| compound | space group | system | theory | result |
|---|---|---|---|---|
| C3FN | P2_1/m | - | HSE06+D3 | mean distance from the F site to its first shell of neighbours 1.261 Å |
| Ta2Sn | P6_3/mmc | in the Ta2Al lattice | r2SCAN | lowest optical phonon at the zone centre (negative if imaginary) -82.67 cm⁻¹ |